DFT results

| formula | space group | system | functional | remark | net magnetic moment [μB per atom] |
|---|---|---|---|---|---|
| Sc2BiFeO6 | Cm | biaxial ε∥ = +2%, (001) plane | HSE06 | - | 0.50 |
| Mn4SeTe3 | Pmm2 | strained +1.8% in shear between [100] and [001] | rev-vdW-DF2 | - | 0.00 |
| La2NiHfO6 | P4/mmm | - | PBEsol | - | 0.05 |
| VMoN2 | P4/mmm | at the lattice parameters of HfMoN2 | WC | - | 0.18 |
| RuCoNi | I4mm | - | WC | doubtful | 0.34 |
| VNiSi | F-43m | - | HSEsol | - | 0.33 |
| VS2 | - | ultrathin sheet, at the lattice parameters of VSe2 | WC | doubtful | 0.15 |
| Fe5TiO8 | R-3m | at the lattice parameters of Fe5NiO8 | PBE | doubtful | 1.32 |
| RbFeTe2 | C2/c | at the lattice parameters of KFeTe2 | MS2 | - | 0.00 |
| CoMg3O4 | Pm | - | r2SCAN | - | 0.00 |
| ZrVCSi | R3m | - | PBEsol | - | 0.08 |
| Na2OsBr6 | Fm-3m | - | LDA | - | 0.12 |